Simulation summary

Within HISS, a Sn substitutional on Sb (Sn_{Sb}) (site 2 of 2) in ordered Cs0.5Na0.5MgSb (No. 99) (site fraction 1/8) is found to have a calculated highest occupied to lowest unoccupied eigenvalue gap of 0.000 eV and a maximum local spin moment of 0.285 Bohr magnetons.
Within r2SCAN+SOC, Bi substituting for Pb (site 2 of 7) in Pb7S3Se3Te (P1) (1 in 14) is found to have a calculated highest occupied to lowest unoccupied eigenvalue gap of 0.000 eV.
Within r2SCANh, a Ga substitutional on Sb (Ga_{Sb}) in SnSb2Te4 (No. 166) (site fraction 1/8) is found to have a calculated highest occupied to lowest unoccupied eigenvalue gap of 0.295 eV.
A Ge substitutional on In (Ge_{In}) (site 2 of 6) in In2NP (No. 156) (site fraction 1/18) was studied in HSE, where its calculated highest occupied to lowest unoccupied eigenvalue gap equals 0.000 eV.